With DFT-r2SCAN, we obtain for Bi2HfO4S (P4/mmm, no. 123) a calculated electronic band gap of 1.28 eV.
With HSE06, as a correction to r2SCAN+rVV10, we obtain for the V2O5·3H2O(001) surface (P1, no. 1) an ionisation potential at the HSE06 level of 10.36 eV.
With r2SCAN+rVV10, we obtain for the Te3ThTl2(001) surface (P21/m, no. 11) an E_surf of 0.23 J/m².
With DFT-HSE06, we obtain for BaCd3S4 (P3121, no. 152) a calculated min. direct gap of 2.50 eV and a calculated E_gap with SO coupling of 2.48 eV.
With DFT-HSE06, we obtain for Ba3Bi4Br12Sr9 (C2, no. 5) a heat of formation of -1.90 eV per atom.
Calculations on Cd31CmPTe23S8 (Cm, no. 8) with r2SCAN+rVV10 yield a bulk modulus B of 45 GPa.
Calculations on Se on Br's site in LiMgTeBr (Pca21) with r2SCAN+rVV10, against HSE06's band edges yield an energy of the defect's acceptor level (E_VBM = 0) of 1.20 eV, a deepest defect level measured from the nearest band edge of 1.20 eV, an acceptor PL peak energy of 1.75 eV and a classical energy barrier to non-radiative capture at the defect of 0.96 eV.
With DFT-r2SCAN, we obtain for AlGaO3 (C2/m, no. 12) a shear modulus of elasticity of 95 GPa and a tensile modulus of 245 GPa.
With DFT-r2SCAN, we obtain for a (101) slab of Nb2O5 (niobium pentoxide) (C2/c, no. 15) (remark: on (101), with the saddle 0.69 eV below the gas) a dissociative adsorption barrier of gas-phase H2O with the functional used in this calculation of 0.00 eV.
With HSE06 with spin-orbit coupling, we obtain for AuTaS3 (Cmcm) a difference between the direct and fundamental band gaps (HSE06+SOC) of 0.28 eV and a decrease in the HSE06 bandgap on including SOC of -0.01 eV.
Calculations on Nd2S2Se (Pnma, no. 62) with r2SCAN+rVV10 yield a bulk modulus B of 80 GPa.
With DFT-r2SCAN, we obtain for Zn9In(CN2)10 (P1) a bulk modulus B of 64 GPa.
With DFT-HSE06, we obtain for Cd10GdNaO8S4 (P1, no. 1) a calculated electronic band gap of 1.61 eV.
With DFT-r2SCAN, we obtain for Cu3Pd12Sb4 (P63/m, no. 176) a heat of formation of -0.32 eV per atom.
Calculations on Mg3S4V (P-3m1, no. 164) with r2SCAN+rVV10 yield an atomic volume of 17.1 Å^3/atom.
Calculations on BaTi2O5 (barium dititanate) (C2, no. 5) with DFT-r2SCAN yield a self-trapping energy E_ST of a hole of 0.68 eV and a self-trapped hole (STH) level above E_v of 1.75 eV.
With DFT-r2SCAN, we obtain for Li2CN2 (lithium cyanamide) (I4/mmm, no. 139) a mass density of 1.54 g/cc, a signed distance to the hull of all other phases (positive above) of -366 meV per atom and a cohesive energy of 4.83 eV per atom. When it is measured, the density is 1.51 g/cm³ (tetragonal).
Calculations on Ba2CuTeO6 (I4/mmm) with r2SCAN+U yield a highest magnetic moment on any atom of 0.72 μ_B, a J_s of 0.00 T and an energy gain of the FM state over the most stable alternative spin configuration of -22 meV per magnetic atom.
Calculations on the C4MoTaTi2(100) surface (I-4m2, no. 119) with DFT-r2SCAN yield an E_vac − E_F of 3.78 eV.
Calculations on Al2BeO6Si (P-1, no. 2) with r2SCAN+rVV10 yield a heat of formation of -3.04 eV per atom.
With HSE06, as a correction to r2SCAN+rVV10, we obtain for the GeO6Si2(11-1) surface (C2/c, no. 15) (against: GaAs) an ionisation potential at the HSE06 level of 9.50 eV and an electron affinity (EA) from the HSE06 hybrid functional of 2.94 eV.
With r2SCAN+rVV10, we obtain for AgBi2Te4 (C2/m, no. 12) a heat of formation of -0.14 eV per atom.
With r2SCAN+rVV10, we obtain for MnBrCl (Pmmn) a shear modulus of elasticity of 7 GPa and a tensile modulus of 18 GPa.
With r2SCAN+rVV10, we obtain for CrO8ReTl (P-3, no. 147) a mass density of 5.38 g/cc, a signed distance to the hull of all other phases (positive above) of 47 meV per atom and a cohesive energy of 4.83 eV per atom.